Within r2SCAN, a (11$\bar{2}$0)-oriented surface of B$_2$NP (R3m, rhombohedral) (8.7 Å thick film) (remark: doubtful: it includes the strain energy of another functional's geometry) is found to have a γ$_{surf}$ of 0.48 J m-2.
Within PBE, the (001) surface of rock-salt RbF (Fm-3m) (17.2 Å film) is found to have a γ$_{surf}$ of 0.15 J m-2.